Calculated properties

According to transition-state theory on rev-vdW-DF2//r2SCAN+rVV10, the reaction O-H* + Hf(MeCp)2Me(OMe) → O-Hf(MeCp)2(OMe)* + CH4 (Hf(MeCp)2Me(OMe) = methoxo(methyl)bis(methylcyclopentadienyl)hafnium) on β-Si3N4(0001) with 6.0 OH/nm² and 6.0 NH/nm² (1.50 nm² supercell, gas pressure 10 Pa) (remark: this method missed its lab check on sticking probabilities; a lower path may exist; the slab has a lower form; with estimated vibrations) has a log10 of the site-normalised net rate (s⁻¹) at 150 °C, parallel reactions not considered of 0.2, a log10 of the site-normalised net rate (s⁻¹) at 250 °C, parallel reactions not considered of -0.2, a log10 of the site-normalised net rate (s⁻¹) at 350 °C, parallel reactions not considered of -0.4 and a log10 of the site-normalised net rate (s⁻¹) at 450 °C, parallel reactions not considered of -0.5.
According to transition-state theory on rev-vdW-DF2//r2SCAN+rVV10, the reaction O-H* + TiCl4 → O-TiCl3* + HCl on SiOCH model surface of methylated a-SiO2 (2.8 Si-CH3/nm², 1.4 OH/nm²) (1.45 nm² supercell, gas pressure 10 Pa) (remark: this method missed its lab check on sticking probabilities; one patch of a glass that a learned potential made; the slab may have a lower form) has a log10 of the site-normalised net rate (s⁻¹) at 150 °C, parallel reactions not considered of -0.3, a log10 of the site-normalised net rate (s⁻¹) at 250 °C, parallel reactions not considered of -0.3, a log10 of the site-normalised net rate (s⁻¹) at 350 °C, parallel reactions not considered of -0.2 and a log10 of the site-normalised net rate (s⁻¹) at 450 °C, parallel reactions not considered of -0.2.
According to transition-state theory on rev-vdW-DF2//r2SCAN+rVV10, the reaction [C5H7O2]* + Ru(tmm)(CO)3 → [C5H7O2]Ru(tmm)(CO)2* + CO (Ru(tmm)(CO)3 = tricarbonyl(trimethylenemethane)ruthenium) at a full inhibitor layer of acetylacetone (enol) (bound by Hacac + OH* → C5H7O2* + H2O; 3.6 per nm²) on amorphous Al2O3 with 7.2 OH/nm² (1.11 nm² supercell, gas pressure 10 Pa) (remark: not checked against measurements; an unconfirmed saddle; one patch of a glass that a learned potential made; the slab has a lower form; with estimated vibrations) has a log10 of the site-normalised net rate (s⁻¹) at 150 °C, parallel reactions not considered of -17.5, a log10 of the site-normalised net rate (s⁻¹) at 250 °C, parallel reactions not considered of -14.5 and a log10 of the site-normalised net rate (s⁻¹) at 350 °C, parallel reactions not considered of -12.4.
According to transition-state theory on optB88-vdW//r2SCAN+rVV10, the reaction Mo(MeCp)(CO)2(NO) → C8H6MoNO3* + H* (by C-H scission; Mo(MeCp)(CO)2(NO) = dicarbonyl(methylcyclopentadienyl)(nitrosyl)molybdenum) on clean Cu(111) (0.88 nm² supercell, gas pressure 10 Pa) (remark: r2SCAN+rVV10 missed its lab check on sticking probabilities; a lower path may exist; assumes that the H is carried off; with estimated vibrations) has a log10 of the site-normalised net rate (s⁻¹) at 150 °C, parallel reactions not considered of -10.7, a log10 of the site-normalised net rate (s⁻¹) at 250 °C, parallel reactions not considered of -9.0, a log10 of the site-normalised net rate (s⁻¹) at 350 °C, parallel reactions not considered of -7.9 and a log10 of the site-normalised net rate (s⁻¹) at 450 °C, parallel reactions not considered of -7.0.
According to transition-state theory on optB88-vdW//r2SCAN+rVV10, the reaction Mo(cht)(CO)3 → C10H7MoO3* + H* (by C-H scission; Mo(cht)(CO)3 = tricarbonyl(cycloheptatriene)molybdenum) at a full inhibitor layer of (dimethylamino)trimethylsilane (bound by SiMe3(NMe2) → SiC5H14N* + ½ H2; 2.0 per nm²) on clean W(110) (1.48 nm² supercell, gas pressure 10 Pa) (remark: not checked against measurements; assumes that the H is carried off; the inhibitors move aside, over an unknown barrier; with estimated vibrations) has a log10 of the site-normalised net rate (s⁻¹) at 150 °C, parallel reactions not considered of -12.5, a log10 of the site-normalised net rate (s⁻¹) at 250 °C, parallel reactions not considered of -11.0 and a log10 of the site-normalised net rate (s⁻¹) at 350 °C, parallel reactions not considered of -9.9.
According to transition-state theory on rev-vdW-DF2//r2SCAN+rVV10, the reaction HfCpCl3 → Hf(C5H5)Cl2* + Cl* (HfCpCl3 = trichloro(cyclopentadienyl)hafnium) at a full inhibitor layer of acetic acid (bound by AcOH → C2H3O2* + ½ H2; 7.6 per nm²) on clean Ru(0001) (1.57 nm² supercell, gas pressure 10 Pa) (remark: not checked against measurements; from a constrained structure, not a true saddle; the final products' energy is unknown; the inhibitors move aside, over an unknown barrier; with estimated vibrations) has a log10 of the site-normalised net rate (s⁻¹) at 150 °C, parallel reactions not considered of -64.3, a log10 of the site-normalised net rate (s⁻¹) at 250 °C, parallel reactions not considered of -52.4 and a log10 of the site-normalised net rate (s⁻¹) at 350 °C, parallel reactions not considered of -44.3.
According to transition-state theory on rev-vdW-DF2//r2SCAN+rVV10, the reaction [C6H6N]* + Ru(EtCp)2 → EtCp* + [C6H6N]Ru(EtCp) (Ru(EtCp)2 = bis(ethylcyclopentadienyl)ruthenium) at a full inhibitor layer of aniline (bound by aniline + OH* → C6H6N* + H2O; 4.2 per nm²) on amorphous HfO2 with 6.7 OH/nm² (1.19 nm² supercell, gas pressure 10 Pa) (remark: not checked against measurements; from a constrained structure, not a true saddle; one patch of a glass that a learned potential made; the final products' energy is unknown; with estimated vibrations) has a log10 of the site-normalised net rate (s⁻¹) at 150 °C, parallel reactions not considered of -63.2, a log10 of the site-normalised net rate (s⁻¹) at 250 °C, parallel reactions not considered of -51.5 and a log10 of the site-normalised net rate (s⁻¹) at 350 °C, parallel reactions not considered of -43.5.
At the transition-state theory on r2SCAN+rVV10 level, the reaction MoO2Cl* + H2 → MoHO2* + HCl on TiN(111), with a full layer of O in the places of the next N, and H on one O in three, carrying the product of O-H* + MoO2Cl2 → O-MoO2Cl* + HCl (0.93 nm² supercell, gas pressure 10 Pa) (remark: not checked against measurements; a structure isn't fully relaxed; includes a surface proton's move; with estimated vibrations) shows a log10 of the site-normalised net rate (s⁻¹) at 150 °C, parallel reactions not considered of -16.7, a log10 of the site-normalised net rate (s⁻¹) at 250 °C, parallel reactions not considered of -12.9, a log10 of the site-normalised net rate (s⁻¹) at 350 °C, parallel reactions not considered of -10.4 and a log10 of the site-normalised net rate (s⁻¹) at 450 °C, parallel reactions not considered of -8.6.
At the transition-state theory on optB88-vdW//r2SCAN+rVV10 level, the reaction MoO2Cl2 → MoO2Cl* + Cl* at a full inhibitor layer of ethanol (bound by EtOH → C2H5O* + ½ H2; 5.9 per nm²), less one molecule per cell, on bare Mo(110) (1.54 nm² cell, gas at 10 Pa) (remark: not checked against measurements; an unconfirmed saddle; the product can fall back, so it assumes a further step that takes 1 s; the reference layer relaxed to a lower form; with estimated vibrations) shows a log10 of the site-normalised net rate (s⁻¹) at 250 °C, parallel reactions not considered of 0.4, a log10 of the site-normalised net rate (s⁻¹) at 400 °C, parallel reactions not considered of 0.3 and a log10 of the site-normalised net rate (s⁻¹) at 550 °C, parallel reactions not considered of 0.3.